DFT results

NiCp(NO) adsorbed on Si-terminated NiSi2(111) precovered with 5.2 CH3 per nm², cell cross-section 1.15 nm^2
functional: rev-vdW-DF2
shortest interfacial Ni–Si bond, adsorbate Ni to surface Si: 2.26 Å
shortest interfacial N–Si bond, adsorbate N to surface Si: 1.85 Å
shortest interfacial N–Ni bond, adsorbate N to surface Ni: 1.99 Å
shortest interfacial O–Si bond, adsorbate O to surface Si: 1.75 Å
longest nickel-carbon bond length in the adsorbate: 2.19 Å
maximum C-C bond length within the adsorbate: 1.44 Å